Simulation summary

HSE06 on r2SCAN geometries gives a Zn atom (bonded to 5 O; 3.23 Å from the defect) at an O vacancy holding one H (charge -1; as H on metal; the missing O was bonded to 2 Ga and 2 Zn; nearest metals Ga at 1.8 Å, Zn at 2.5 Å, Ga at 2.9 Å, In at 3.3 Å and Zn at 3.5 Å) in InGaZnO4 in a low-density amorphous state at 5.24 g/cm³ (remark: such values missed their lab check; a learned potential made the glass; it may ionize in a larger cell; metals trap two of the electrons, and in HSE06 such forms are almost never as stable as charge +1; includes a lasting rearrangement of the glass) a quadrupole coupling C_Q of ⁶⁷Zn of 13.8 MHz.